Calculated properties

Compound; Case; Functional; Remark; Result
gaseous Mo(NtBu)(OH)2; name: (tert-butylimido)dihydroxomolybdenum; binary-encounter-Bethe (BEB) theory on Hartree-Fock orbitals with an ωB97M-V threshold; "not checked against measurements; a ground state's spin is unsure"; "total electron-impact ionization cross section at 8 eV 0.269 Å²; total electron-impact ionization cross section at 10 eV 0.769 Å²"
gaseous CoCp(CO)(SMe2); name: carbonyl(cyclopentadienyl)(dimethyl sulfide)cobalt; binary-encounter-Bethe (BEB) theory on G0W0 levels//ωB97X-D3(BJ); "not checked against measurements; a ground state's spin is unsure"; "total electron-impact ionization cross section at 8 eV 0.449 Å²; total electron-impact ionization cross section at 10 eV 1.42 Å²; total electron-impact ionization cross section at 12 eV 2.67 Å²; total electron-impact ionization cross section at 15 eV 5.30 Å²; total electron-impact ionization cross section at 20 eV 11.2 Å²; total electron-impact ionization cross section at 30 eV 20.2 Å²"
gaseous TiCl(NMe2); name: chloro(dimethylamido)titanium; binary-encounter-Bethe (BEB) theory on G0W0 levels//ωB97X-D3(BJ); not checked against measurements; "total electron-impact ionization cross section at 8 eV 0.116 Å²; total electron-impact ionization cross section at 10 eV 0.588 Å²; total electron-impact ionization cross section at 12 eV 1.48 Å²; total electron-impact ionization cross section at 15 eV 3.56 Å²; total electron-impact ionization cross section at 20 eV 7.16 Å²; total electron-impact ionization cross section at 30 eV 12.1 Å²"
gaseous Co(NH2)(chd); name: amido(1,3-cyclohexadiene)cobalt; binary-encounter-Bethe (BEB) theory on Hartree-Fock orbitals with an ωB97M-V threshold; "not checked against measurements; its ionization threshold is unsure; a ground state's spin is unsure"; "total electron-impact ionization cross section at 8 eV 0.370 Å²; total electron-impact ionization cross section at 10 eV 1.34 Å²; total electron-impact ionization cross section at 12 eV 2.31 Å²; total electron-impact ionization cross section at 15 eV 4.10 Å²; total electron-impact ionization cross section at 20 eV 7.80 Å²"
gaseous SnCl; name: tin monochloride; binary-encounter-Bethe (BEB) theory on G0W0 levels//ωB97X-D3(BJ); not checked against measurements; "total electron-impact ionization cross section at 8 eV 0.227 Å²; total electron-impact ionization cross section at 10 eV 0.744 Å²; total electron-impact ionization cross section at 12 eV 1.39 Å²; total electron-impact ionization cross section at 15 eV 2.94 Å²; total electron-impact ionization cross section at 20 eV 5.11 Å²; total electron-impact ionization cross section at 30 eV 7.42 Å²"
gaseous Si(NEt2)2; name: bis(diethylamido)silicon; binary-encounter-Bethe (BEB) theory on G0W0 levels//ωB97X-D3(BJ); not checked against measurements; "total electron-impact ionization cross section at 8 eV 0.0637 Å²; total electron-impact ionization cross section at 10 eV 0.907 Å²; total electron-impact ionization cross section at 12 eV 2.07 Å²; total electron-impact ionization cross section at 15 eV 5.29 Å²; total electron-impact ionization cross section at 20 eV 12.5 Å²; total electron-impact ionization cross section at 30 eV 22.9 Å²"
gaseous Ta(NtBu)H; name: (tert-butylimido)hydridotantalum; binary-encounter-Bethe (BEB) theory on G0W0 levels//ωB97X-D3(BJ); "not checked against measurements; a ground state's spin is unsure; spin-contaminated; lacks the spin-orbit correction"; "total electron-impact ionization cross section at 8 eV 0.460 Å²; total electron-impact ionization cross section at 10 eV 1.31 Å²; total electron-impact ionization cross section at 12 eV 2.55 Å²; total electron-impact ionization cross section at 15 eV 5.23 Å²; total electron-impact ionization cross section at 20 eV 10.0 Å²; total electron-impact ionization cross section at 30 eV 16.1 Å²"
gaseous Ga(OH)(Me-amd)2; name: bis(N,N'-dimethylacetamidinato)(hydroxo)gallium; binary-encounter-Bethe (BEB) theory on G0W0 levels//ωB97X-D3(BJ); not checked against measurements; "total electron-impact ionization cross section at 8 eV 0.0778 Å²; total electron-impact ionization cross section at 10 eV 0.897 Å²; total electron-impact ionization cross section at 12 eV 2.43 Å²; total electron-impact ionization cross section at 15 eV 5.78 Å²; total electron-impact ionization cross section at 20 eV 13.6 Å²; total electron-impact ionization cross section at 30 eV 25.0 Å²"
gaseous LaMe; name: methyllanthanum; binary-encounter-Bethe (BEB) theory on G0W0 levels//ωB97X-D3(BJ); not checked against measurements; "total electron-impact ionization cross section at 8 eV 2.89 Å²; total electron-impact ionization cross section at 10 eV 4.73 Å²; total electron-impact ionization cross section at 12 eV 6.21 Å²; total electron-impact ionization cross section at 15 eV 7.94 Å²; total electron-impact ionization cross section at 20 eV 9.91 Å²; total electron-impact ionization cross section at 30 eV 11.7 Å²"
gaseous SiH2(NMe3); name: dihydrido(trimethylamine)silicon; binary-encounter-Bethe (BEB) theory on G0W0 levels//ωB97X-D3(BJ); not checked against measurements; "total electron-impact ionization cross section at 8 eV 0.315 Å²; total electron-impact ionization cross section at 10 eV 1.22 Å²; total electron-impact ionization cross section at 12 eV 2.25 Å²; total electron-impact ionization cross section at 15 eV 3.96 Å²; total electron-impact ionization cross section at 20 eV 7.58 Å²; total electron-impact ionization cross section at 30 eV 12.6 Å²"
gaseous MnBr(CO)2; name: bromodicarbonylmanganese; binary-encounter-Bethe (BEB) theory on G0W0 levels//ωB97X-D3(BJ); not checked against measurements; "total electron-impact ionization cross section at 8 eV 0.0661 Å²; total electron-impact ionization cross section at 10 eV 0.346 Å²; total electron-impact ionization cross section at 12 eV 1.33 Å²; total electron-impact ionization cross section at 15 eV 2.92 Å²; total electron-impact ionization cross section at 20 eV 5.50 Å²; total electron-impact ionization cross section at 30 eV 9.60 Å²"
gaseous NbS; name: niobium monosulfide; binary-encounter-Bethe (BEB) theory on G0W0 levels//ωB97X-D3(BJ); not checked against measurements; "total electron-impact ionization cross section at 8 eV 0.208 Å²; total electron-impact ionization cross section at 10 eV 1.21 Å²; total electron-impact ionization cross section at 12 eV 2.96 Å²; total electron-impact ionization cross section at 15 eV 5.18 Å²; total electron-impact ionization cross section at 20 eV 7.70 Å²; total electron-impact ionization cross section at 30 eV 10.3 Å²"
gaseous ReS; name: rhenium monosulfide; binary-encounter-Bethe (BEB) theory on G0W0 levels//ωB97X-D3(BJ); "not checked against measurements; a ground state's spin is unsure"; "total electron-impact ionization cross section at 8 eV 0.0233 Å²; total electron-impact ionization cross section at 10 eV 0.608 Å²; total electron-impact ionization cross section at 12 eV 1.91 Å²; total electron-impact ionization cross section at 15 eV 4.04 Å²; total electron-impact ionization cross section at 20 eV 6.62 Å²; total electron-impact ionization cross section at 30 eV 9.54 Å²"
gaseous Co(CO)2(NO)(OH2); name: aquadicarbonyl(nitrosyl)cobalt; binary-encounter-Bethe (BEB) theory on Hartree-Fock orbitals with an ωB97M-V threshold; "not checked against measurements; its ionization threshold is unsure; Hartree-Fock's electronic state differs from DFT's, so it's rougher; spin-contaminated"; "total electron-impact ionization cross section at 8 eV 0.0561 Å²; total electron-impact ionization cross section at 10 eV 0.380 Å²; total electron-impact ionization cross section at 12 eV 0.806 Å²; total electron-impact ionization cross section at 15 eV 1.44 Å²; total electron-impact ionization cross section at 20 eV 3.00 Å²"
gaseous Ir(NH2)2; name: diamidoiridium; binary-encounter-Bethe (BEB) theory on G0W0 levels//ωB97X-D3(BJ); not checked against measurements; "total electron-impact ionization cross section at 8 eV 0.00384 Å²; total electron-impact ionization cross section at 10 eV 0.649 Å²; total electron-impact ionization cross section at 12 eV 1.89 Å²; total electron-impact ionization cross section at 15 eV 3.82 Å²; total electron-impact ionization cross section at 20 eV 6.69 Å²; total electron-impact ionization cross section at 30 eV 10.4 Å²"
gaseous PtCp2; name: bis(cyclopentadienyl)platinum; binary-encounter-Bethe (BEB) theory on G0W0 levels//ωB97X-D3(BJ); not checked against measurements; "total electron-impact ionization cross section at 8 eV 0.336 Å²; total electron-impact ionization cross section at 10 eV 1.89 Å²; total electron-impact ionization cross section at 12 eV 4.09 Å²; total electron-impact ionization cross section at 15 eV 8.19 Å²; total electron-impact ionization cross section at 20 eV 15.2 Å²; total electron-impact ionization cross section at 30 eV 24.9 Å²"
gaseous Pt(OH)(dmap); name: (1-dimethylamino-2-propoxo)(hydroxo)platinum; binary-encounter-Bethe (BEB) theory on G0W0 levels//ωB97X-D3(BJ); not checked against measurements; "total electron-impact ionization cross section at 8 eV 0.0275 Å²; total electron-impact ionization cross section at 10 eV 0.910 Å²; total electron-impact ionization cross section at 12 eV 2.33 Å²; total electron-impact ionization cross section at 15 eV 5.20 Å²; total electron-impact ionization cross section at 20 eV 11.1 Å²; total electron-impact ionization cross section at 30 eV 19.6 Å²"
gaseous Hf(allyl)(NMe2)3; name: (allyl)tris(dimethylamido)hafnium; binary-encounter-Bethe (BEB) theory on Hartree-Fock orbitals with an ωB97M-V threshold; not checked against measurements; "total electron-impact ionization cross section at 8 eV 0.191 Å²; total electron-impact ionization cross section at 10 eV 1.13 Å²; total electron-impact ionization cross section at 12 eV 2.53 Å²; total electron-impact ionization cross section at 15 eV 5.53 Å²; total electron-impact ionization cross section at 20 eV 12.8 Å²; total electron-impact ionization cross section at 30 eV 23.7 Å²"
gaseous La(NH2); name: amidolanthanum; binary-encounter-Bethe (BEB) theory on G0W0 levels//ωB97X-D3(BJ); not checked against measurements; "total electron-impact ionization cross section at 8 eV 3.21 Å²; total electron-impact ionization cross section at 10 eV 4.99 Å²; total electron-impact ionization cross section at 12 eV 6.41 Å²; total electron-impact ionization cross section at 15 eV 8.03 Å²; total electron-impact ionization cross section at 20 eV 9.70 Å²; total electron-impact ionization cross section at 30 eV 11.1 Å²"
gaseous MgCl(NEtMe); name: chloro(ethylmethylamido)magnesium; binary-encounter-Bethe (BEB) theory on Hartree-Fock orbitals with an ωB97M-V threshold; not checked against measurements; "total electron-impact ionization cross section at 8 eV 0.0576 Å²; total electron-impact ionization cross section at 10 eV 0.502 Å²; total electron-impact ionization cross section at 12 eV 0.971 Å²; total electron-impact ionization cross section at 15 eV 2.72 Å²; total electron-impact ionization cross section at 20 eV 6.35 Å²; total electron-impact ionization cross section at 30 eV 11.4 Å²"
gaseous Rh(NH3); name: amminerhodium; binary-encounter-Bethe (BEB) theory on G0W0 levels//ωB97X-D3(BJ); not checked against measurements; "total electron-impact ionization cross section at 8 eV 1.34 Å²; total electron-impact ionization cross section at 10 eV 3.14 Å²; total electron-impact ionization cross section at 12 eV 4.67 Å²; total electron-impact ionization cross section at 15 eV 6.57 Å²; total electron-impact ionization cross section at 20 eV 8.99 Å²; total electron-impact ionization cross section at 30 eV 11.9 Å²"